Computed values

| Formula | Space group | Case | Functional | Remark | Result |
|---|---|---|---|---|---|
| 2×1-reconstructed Si(100) surface with each dimer atom capped by a single hydrogen atom | - | reaction Si-H* + SiH3(NSi2H6) → Si-NSi2H6* + SiH4 (ligand's swap with surface hydrogen), 1.18 nm² cell | HSE06-D3(BJ)//r2SCAN+rVV10 | its k-points omit Γ, so the gap may be too wide | calculated E_LUMO − E_HOMO of the thin slab before the step (surface states counted) 2.12 eV; highest occupied orbital energy E_HOMO of the unreacted slab (vacuum level at zero) -5.50 eV; pre-reaction slab LUMO (vs. vacuum) -3.38 eV; calculated electronic gap of the thin slab model with its surface states following the reaction and release of any volatile product 2.08 eV; slab HOMO energy vs. vacuum after reaction (any gas-phase product removed) -5.41 eV; slab LUMO energy relative to vacuum after the reaction step (any gaseous product removed) -3.33 eV |
| isolated Be⁰–Hg⁰ atom pair | - | lowest electronic state found, classical scattering by the repulsive part of the potential, Be striking Hg at rest, by laboratory energy | scalar-relativistic r2SCAN | not checked against measurements | S_n at 104 eV 22.6 eV Å²; S_n at 313 eV 37.9 eV Å²; S_n at 1045 eV 57.7 eV Å²; S_n at 3135 eV 76.0 eV Å² |
| BPSG (Si28B6P4O75 model, Si:B:P = 14:3:2) | - | reaction P-O + NH3 → P-NH2 + H-O of one molecule with one P-O bond, mean over 3 typical bonds | r2SCAN on r2SCAN+rVV10 geometries | the same calculation in r2SCAN+rVV10 missed its lab check on reaction energies; the glass is a bond-switching model | Δ_rE relative to the infinitely separated molecule and glass, negative if exoergic 0.26 eV |
| amorphous In-Ga-O with In:Ga = 2:1 | - | O atom (neighbours Ga at 1.87 Å (which has 4 O), Ga at 1.88 Å (3 O), Ga at 2.10 Å (6 O); 2.67 Å from the defect) at an O vacancy (charge +1; the missing O was bonded to 2 In and 2 Ga; nearest metals Ga at 1.8 Å, In at 2.5 Å, Ga at 2.6 Å, In at 2.8 Å and Ga at 3.4 Å) | HSE06 on r2SCAN geometries | a learned potential made the glass; it may ionize in a larger cell; this form is never the stable one in HSE06 | s-projected atomic spin population (PAW sphere) 0.010 electrons; l = 1 projected spin population in the atom's PAW augmentation sphere 0.057 electrons |
| extra copper atom in a bond-switched, ordinary-density glassy SiO2 model | - | charge 0, mean over cells' lowest sites | DFT (r2SCAN) | the glass is a bond-switching model | Bader charge on the Cu atom 0.11 e; total spin magnetic moment 1 Bohr magnetons |
| aqueous [Ga(H2PO2)(H2O)5]²⁺ | - | octahedral, singlet, ligand bound by 1 O; ligand, in any protonation state: hypophosphite | B3LYP-D4/C-PCM with no outer waters | - | Ga–O(ligand) distance 1.906 angstrom; min. Ga–water bond length 1.994 angstrom; d_max(Ga–OH2) 2.029 angstrom |
| dried amorphous SiO2, with strained, exposed Si and 1.4 free OH per nm² | - | F atom (bonded to Si of the surface; F-surface Si 1.57 Å) of reacted NF3 (split into FNO (with O from the slab, with no bond to the surface) and 2 × F (on Si)), coverage 0.69 per nm² | r2SCAN ΔSCF on r2SCAN+rVV10 geometries | its lab check passed, but had no case like this; one small patch, and a learned potential made the glass; the surface is metastable, as it has a lower form; other products may be lower | F 1s XPS peak position on a binding-energy scale zeroed at the adsorbate-free surface's vacuum level and calibrated with one measured line 692.39 eV |
| SiICH2CHCH2* → CH2CHCH2* + SiI* step on the Si-terminated IrSi(011) surface, indexed with b < a < c | - | - | rev-vdW-DF2 | not checked against measurements; an adsorbate has partly split | Δ_rE for separately adsorbed species 0.26 eV |
| beta-gallium oxide | No. 12 | Va_Ga-mediated Zr_Ga diffusion, path: the lowest for long-range travel along one line, charge -2 | DFT (r2SCAN) | depends on the cell's size; a rival form or path lies close; not checked against measurements | E_m(ΔV/V_0 = -1.5%, hydrostatic strain) 2.186 eV; E_m(ΔV/V_0 = +1.5%, hydrostatic strain) 2.149 eV; hopping barrier for (001) biaxial strain of -2% 1.875 eV; hopping barrier for (001) biaxial strain of +2% 2.407 eV; migration energy at -1% strain under uniaxial stress along [100] 2.072 eV; migration energy at +1% strain under uniaxial stress along [100] 2.265 eV |
| gaseous VCl3(OtBu) | - | - | PBE0-D3(BJ) | - | minimum V-Cl distance from the central atom to a ligand 2.144 angstrom; longest V-Cl bond length, centre to ligand 2.160 angstrom; central-atom-to-ligand V-O distance 1.694 angstrom; IAO charge on the central V 1.26 e; net atomic charge of the central vanadium atom by Bader partitioning 1.97 e |
| α-ThSi2-type LaGe2 | I41/amd | r2SCAN structure | DFT-PBEsol | - | mean Fermi velocity v_F 6.57 ×10⁵ m/s |
| SiO2 on Si0.75Ge0.25(110) strained to Si | - | Si dangling bond (backed by three Si, a centre of the Pb family) near the interface, 0.8 Å into the Si0.75Ge0.25 from interface 2 | HISS | one site in one model; shallow levels aren't counted | thermodynamically stable charge state for E_F at the Si0.75Ge0.25 valence band maximum 1 e; q(E_F = E_CBM), Si0.75Ge0.25 0.00 e |
| reaction C2N2(g) → NCC(g) + N(g) | - | parent molecule: cyanogen | ωB97M-V//ωB97X-D3(BJ) | not checked against measurements | bond strength (BDE, 0 K) 8.63 eV |
| amorphous In-Ga-Zn oxide (In:Ga:Zn = 1:2:1) | - | O atom (bonded to 1 In and 2 Ga; 3.64 Å from the defect) (the lower in coupling of 2 such) at interstitial H (charge -1; as a hydroxyl; nearest metals Ga at 2.5 Å, Ga at 2.6 Å, Zn at 2.6 Å, In at 2.8 Å and Ga at 2.8 Å) | HSE06 on r2SCAN geometries | such values missed their lab check; a learned potential made the glass; it may ionize in a larger cell; metals trap two of the electrons, and in HSE06 such forms are almost never as stable as charge +1; the sign means little, as η is near 1 | ¹⁷O C_Q 3.67 MHz |
| gas-phase reaction CuCl(CNMe) → CuCl + CNMe | - | CNMe: methyl isocyanide | ωB97M-V//PBE0-D3(BJ) | this method missed its lab check; unsure, as CCSD(T) disagrees | bond dissociation enthalpy at 298 K 201.6 kJ/mol; Δ_rG (298 K, 1 bar) 157 kJ/mol; Δ_rG (500 K, 1 bar) 126 kJ/mol; Δ_rG (700 K, 1 bar) 95 kJ/mol |
| pristine Ru(0001) | - | reaction Hf(MeCp)2Me(OMe) → C14H19HfO* + H* (by C-H scission; Hf(MeCp)2Me(OMe) = methoxo(methyl)bis(methylcyclopentadienyl)hafnium) at a full inhibitor layer of aniline (bound by aniline → C6H6N* + ½ H2; 1.9 per nm²), less one molecule per cell,, 1.57 nm² cell, gas at 10 Pa | transition-state theory on rev-vdW-DF2//r2SCAN+rVV10 | not checked against measurements; an unconfirmed saddle; other bonds change too; with estimated vibrations | Arrhenius activation energy of the reaction from the adsorbed state at 250 °C 0.24 eV; log10 of the surface reaction rate constant relative to the adsorbed state, k in s⁻¹, T = 250 °C 10.8; log10 of the backward rate constant (s⁻¹) at 250 °C 5.6; log10 γ (γ = reaction probability per collision) at 250 °C 0.0 |
| a-Al2O3 with an OH site density of 7.2 sites/nm² | - | reaction [C2H5O]* + Mo(cht)(CO)3 → [C2H5O]Mo(cht)(CO)2* + CO (Mo(cht)(CO)3 = tricarbonyl(cycloheptatriene)molybdenum) at a full inhibitor layer of ethanol (bound by EtOH + OH* → C2H5O* + H2O; 5.4 per nm²), 1.11 nm² cell, gas at 10 Pa | transition-state theory on optB88-vdW//r2SCAN+rVV10 | not checked against measurements; a spectator ligand has slipped on or left its metal; an unconfirmed saddle; one patch of a glass that a learned potential made; the slab has a lower form; with estimated vibrations | Arrhenius activation energy of the reaction from the adsorbed state at 250 °C 2.46 eV; log10 of the surface reaction rate constant relative to the adsorbed state, k in s⁻¹, T = 250 °C -11.8; log10 of the backward rate constant (s⁻¹) at 250 °C 7.3; log10 γ (γ = reaction probability per collision) at 250 °C -22.6 |
| 4H-silicon carbide | No. 186 | Co-for-Si substitution, 4H polytype, hexagonal (h) Si site, charge -2, 3 unpaired electrons, no free-carrier scattering, 1e20 defects/cm³, averaged over directions | HSE06 (partly with r2SCAN force constants) + T-matrix and Boltzmann transport | the same calculation in r2SCAN missed its lab check on dopants that give free carriers; leaves out scattering by the defect's spin or reorientation; from a small supercell, whose images affect the defect strongly | κ_L (300 K, defect mass perturbation only) 290 W/mK |
| single Ti atom on suspended 1H-MoS2 monolayer with a nearest opposite-face pair of S vacancies at 2% biaxial tension | - | - | r2SCAN+rVV10 | this method missed its lab check | depth of the deepest binding site below the free-atom energy (positive if bound) 5.10 eV; relative energy of the permeation transition state (reference: isolated atom) -2.32 eV; ΔE at the most stable site vs. bulk Ti -0.22 eV; relative energy of the pass-through transition state (zero: Ti atom in its bulk) 2.56 eV; relative energy of the deepest site (zero: adatom on pristine sheet) -2.48 eV; energy difference between the penetration transition state and an adatom on the pristine sheet, positive if the transition state is higher 0.30 eV |
| amorphous InGaZnO_x (In/Ga/Zn molar ratio 4/2/3) | - | O atom (bonded to 2 In and 2 Zn; 2.79 Å from the defect) at an O vacancy holding one H (charge +1; as H on metal; the missing O was bonded to 1 In, 1 Ga and 2 Zn; nearest metals Zn at 1.8 Å, Zn at 2.1 Å, In at 2.5 Å, Ga at 2.9 Å and Zn at 3.4 Å) | LAK on r2SCAN geometries | such values missed their lab check; a learned potential made the glass | ¹⁷O C_Q 2.99 MHz |
| amorphous InGaZnO_x (In/Ga/Zn molar ratio 1/3/6) | - | O atom (neighbours Ga at 1.88 Å (which has 4 O), Zn at 2.01 Å (4 O), Zn at 2.02 Å (4 O), Ga at 2.10 Å (5 O)), defect-free, quenched sample 2, 1 eV broadening, energy scale calibrated to ZnO's measured peak | r2SCAN with half a core hole | such values missed their lab check; a learned potential made the glass | X-ray absorption onset E_onset at the O K edge (0.25 Mb criterion) 532.39 eV; center of gravity of the O K-edge absorption from 528 to 548 eV 539.03 eV; photon energy of the 1st of 3 absorption maxima at the oxygen K edge 533.8 eV; position of the 2nd of 3 oxygen K-edge absorption peaks 536.7 eV; E_peak (O K-edge absorption, peak 3 of 3) 538.9 eV |
| amorphous InGaZnO4 of low density (5.24 g/cm³) | - | In atom (bonded to 5 O; 2.75 Å from the defect) at an O vacancy holding two H (charge 0; as two H on metals; the missing O was bonded to 2 In and 2 Zn; nearest metals In at 1.9 Å, In at 2.2 Å, Zn at 2.3 Å, Zn at 2.3 Å and Ga at 3.4 Å) | DFT (r2SCAN) | such values missed their lab check, which had only other elements; a learned potential made the glass | ¹¹⁵In quadrupolar coupling constant C_Q 259 MHz; EFG tensor asymmetry 0.27 |
| isolated C⁰–Ne⁰ atom pair | - | lowest electronic state found, relative to the separate atoms | scalar-relativistic ωB97M-V | not checked against measurements | V(r = 1.3 Å) 3.478 eV; V(r = 1.4 Å) 2.434 eV; V(r = 1.5 Å) 1.701 eV; V(r = 1.6 Å) 1.181 eV; V(r = 1.8 Å) 0.548 eV; V(r = 2 Å) 0.237 eV |
| adsorbed O atom on suspended monolayer GeSe with the puckered, black-phosphorus-like structure | - | - | hybrid DFT (HSE06) | the same atoms are lower as another defect; one charge is never the lowest in HSE06 (negative U); such values missed their lab check | ε(0/-1) − E_v 1.45 eV; E_c − ε(0/-1) 0.46 eV; ε(0/-1) − E_vac -3.66 eV |
| rocksalt magnesium oxide | - | Mn interstitial defect | DD-RSH-CAM | the guest may have taken a host atom's site | nearest-neighbour Mn–O distance, charge state +4 1.81 angstrom |
| vacant oxygen site near the boundary between amorphous Al2O3 and the (-201) face of β-phase Ga2O3 | - | 0.7 Å into the amorphous Al2O3 from interface 2, at a site bonded to 2 Al + 2 Ga | DFT (r2SCAN) | one site in one model; a lower structure may be missing; the same calculation in HSE06 missed its lab check | E(+2/0) − E_V(β-Ga2O3) 2.87 eV |
| gaseous TeI2 | - | name: tellurium diiodide | ωB97X-D3(BJ) | - | Te Hirshfeld charge 0.11 e; per-atom I Hirshfeld charge -0.06 e |
| amorphous In-Ga-O with In:Ga = 1:1 | - | O atom (bonded to 2 In and 1 Ga; 2.92 Å from the defect) at an O vacancy holding one H (charge -1; as H on metal; the missing O was bonded to 4 In; nearest metals In at 2.1 Å, In at 2.3 Å, In at 2.3 Å, In at 2.6 Å and Ga at 3.1 Å) | LAK on r2SCAN geometries | such values missed their lab check; a learned potential made the glass; it may ionize in a larger cell; metals trap two of the electrons, and in HSE06 such forms are almost never as stable as charge +1; the sign means little, as η is near 1 | ¹⁷O C_Q -3.07 MHz |
| cluster of 3 Mn atoms on graphene | - | unreacted with the surface | r2SCAN+rVV10 | this method missed its lab check; its magnetic state differs between methods; the flat form isn't level | energy of the heaped or upright form less the flat-lying form -0.50 eV |
| atomic F adsorbed on fluorinated rutile SnO2(110), with 4.7 terminal F and 4.7 bridging F per nm² | - | coverage 0.78 per nm² | r2SCAN+rVV10 | - | energy cost of deforming the surface to its adsorbed geometry 0.90 eV; adsorbate-surface interaction energy E_int at the adsorbed geometry -1.46 eV; nonlocal dispersion contribution to the adsorption energy -0.13 eV; zero-point vibrational energy difference upon adsorption 0.06 eV; maximum harmonic frequency of the adsorbate 459 cm-1 |
| amorphous HfO2 slab bearing 6.7 F atoms per nm² of surface | - | band of the skeletal bend at Hf bonded to five F and O (mixed with the skeletal bend at Hf bonded to two F and four O; 2 modes per cell), 1.2 nm² cell | DFT-PBEsol | not checked against measurements; one small patch, and a learned potential made the glass; less sure, as it couples to atoms that were held | per-cell infrared absorption intensity for light polarized normal to the surface 25 km/mol |
| gaseous V(NEtMe)4⁺ | - | singlet, cation of: tetrakis(ethylmethylamido)vanadium | ωB97X-D3(BJ) | - | central atom–ligand distance d(V–N) 1.792 angstrom; N-V-N bond angle (min.) 108 °; ∠(N–V–N)_max 112 ° |